- V2CrGaO6 (R3, No. 146): GGA-PBEsol lattice parameter a 4.941 angstrom, lattice parameter c 13.71 angstrom, mass per unit volume 5.495 g/cm3, ⟨d_NN⟩ 1.933 angstrom
- Ga4Al3N7 (R3m, No. 160): HSE lattice parameter a 2.923 angstrom, lattice parameter c 50.18 angstrom, mass per unit volume 6.144 g/cm3, ⟨d_NN⟩ 2.059 angstrom
- InBiSb2S3Te3 (Pm, No. 6): r²SCAN+D3(BJ) lattice parameter a 7.022 angstrom, unit-cell parameter b 4.086 angstrom, lattice parameter c 10.37 angstrom, mass per unit volume 6.041 g/cm3, ⟨d_NN⟩ 2.756 angstrom
- Ni3In2Te2 (C2/m, No. 12), +1% (100) biaxial strain: r²SCAN lattice parameter a 12.22 angstrom, unit-cell parameter b 3.992 angstrom, lattice parameter c 6.474 angstrom, mass per unit volume 8.006 g/cm3, ⟨d_NN⟩ 2.552 angstrom, shortest center-to-vertex distance in the In coordination polyhedron 2.672 angstrom